Calculated properties

Crystal; Space group; Theory; Result
K4InO3; P-1; r2SCAN meta-GGA; volume 21.4 Å³ per atom
rhombohedral Ca2Ni2Zn15; R-3m; r2SCAN meta-GGA; volume 15.3 Å³ per atom
monoclinic KAg2GaF6; P21/c; r2SCAN meta-GGA; "electron mass (along b) 0.50 m_e; electron mass (at 16° from the normal to the bc plane) 0.52 m_e; electron mass (at 16° from c) 0.54 m_e"
PtI2Cl2; Cmmm; r2SCAN+rVV10 shifted to the HSE06 gap; "refractive index at long wavelengths 2.86; electronic permittivity 8.19; refractive index at 589 nm 3.80; birefringence at long wavelengths 0.758; birefringence at 589 nm 2.011; onset of direct absorption at 1 per μm 1.55 eV"